DFT results

At the transition-state theory on r2SCAN+rVV10 level, the reaction O-H* + Hf(MeCp)2Me(OMe) → O-Hf(MeCp)2(OMe)* + CH4 (Hf(MeCp)2Me(OMe) = methoxo(methyl)bis(methylcyclopentadienyl)hafnium) at a full inhibitor layer of trimethoxy(propyl)silane (bound by Si(nPr)(OMe)3 + H* → SiC5H13O2* + CH4O; 2.8 per nm²), less one molecule per cell, on a-SiO2 with an OH site density of 4.1 sites/nm² (1.45 nm² supercell, gas pressure 10 Pa) (remark: not checked against measurements; an unconfirmed saddle; one patch of a glass that a learned potential made; the slab has a lower form; with estimated vibrations) shows a log10 of the attempt frequency for reaction from the adsorbed state in s⁻¹ at 250 °C of 12.0 and a log10 of the forward rate constant from the adsorbed state (s⁻¹) at 250 °C of 2.1.